Simulation summary

tetragonal Au2CuSbSe4 [I-42m] (at 2 GPa) was studied in MACE-MPA-0 (machine-learned potential), where its mean atomic volume equals 25.4 Å^3/atom.

Within rev-vdW-DF2, Ti5WGa2 [I4/mmm] is found to have a mean atomic volume of 15.9 Å^3/atom.

rhombohedral ScTiP2 [R-3m] (at 10 GPa) was studied in DFT-r2SCAN, where its mean atomic volume equals 15.8 Å^3/atom.

Mo2Si3C5 [R3m] was studied in HISS, where its mean atomic volume equals 11.0 Å^3/atom.